Calculated properties

scandium trialuminide [No. 221], freestanding 0.72 nm thick membrane with (110) surface orientation, made, 5 atomic layers, Al-terminated on both sides, ordered F adlayer of 4.2 atoms/nm² on the top surface, T = 300 K, transport along [001]
functional: DFT-r2SCAN
remark: not checked against measurements
ballistic conductance per unit width G/W: 6.35 G₀/nm
ballistic Landauer conductance per cross-sectional area G/A: 0.681 ×10¹⁵ S/m²
ballistic G/A as a fraction of the bulk value: 1.17
conductivity normalised by its bulk value at the same constant τ: 0.798
fraction of the adsorbate-free film's ballistic conductance along the same lattice direction: 0.861